WC predicts that GaAl3As3Bi in R3m, #160 has a calculated energy gap between occupied and unoccupied states of 0.000 eV. PBE predicts that InGa2As2Sb in Imm2, #44 ((001) biaxial strain ε∥ = -1%, ordered-cell indexing) has a calculated energy gap between occupied and unoccupied states of 0.000 eV. r2SCAN+rVV10 gives neutral interstitial Sb (Sb_i) in GeSb2S4 in R3m, #160 (periodic cell with 28 atoms) a calculated energy gap between occupied and unoccupied states of 0.000 eV. PBE predicts that P substituting for Si in SnGe6Si in P3m1 (1 in 4) has a calculated energy gap between occupied and unoccupied states of 0.000 eV. PBE+D4 predicts that pilsenite (Bi4Te3) in R-3m has a calculated energy gap between occupied and unoccupied states of 0.000 eV. HSE06 gives a neutral F interstitial in Ge2BiSbTe5 in Cm (36-atom cell) a calculated energy gap between occupied and unoccupied states of 0.141 eV, a net magnetic moment of the simulation cell (spin only) of 1 μ_B and a largest atomic spin magnetic moment of 0.144 μ_B. PBE gives a Cd dopant on a Sb site (CdSb) in LaPtSb in F-43m, #216 (substitution level 1/8) a calculated energy gap between occupied and unoccupied states of 0.000 eV. PBEsol predicts that a neutral Se vacancy (VSe) (next to 6 Pb) in Pb2SnSe3 in P-3m1, #164 (periodic cell with 24 atoms) has a calculated energy gap between occupied and unoccupied states of 0.000 eV.